Q: What does r2SCAN meta-GGA give for Nb3Mn8Zn in Cm?
A: The total magnetic moment per atom is 0.00 μB/atom.

Q: What does r²SCAN+U give for Cs2Pu3O8(TeO3)2 in P-1?
A: The total magnetic moment per atom is 0.29 μB/atom.

Q: What does r²SCAN+U give for TlCeSn2Br8 in P2/m?
A: The total magnetic moment per atom is 0.08 μB/atom.

Q: What does r2SCAN meta-GGA give for the rubidium uranium neptunium nitride Rb2UNpN4 in P2/m?
A: The total magnetic moment per atom is 0.38 μB/atom.